| formula | symmetry | theory | density of states within about 0.4 eV of the Fermi energy [states/eV per atom] |
|---|---|---|---|
| tetragonal NbW3 | P4_2/mmc, No. 131 | PBEsol | 0.658 |